compound; case; functional; longest S-H bond length in the molecule [Å]; guest-induced pore widening (mean lateral shift of the nearest atoms away from the guest) [Å]; greatest distance by which a membrane atom is displaced [Å]; strain energy of the sheet [eV]; net spin magnetisation [Bohr magnetons]
one H2S molecule on free-standing monolayer h-BN with a triangular nine-atom hole (six B and three N) whose 9 rim atoms each carry one H; at the top of the permeation barrier; r²SCAN+rVV10; 1.342; 0.09; 0.62; 0.11; 0.00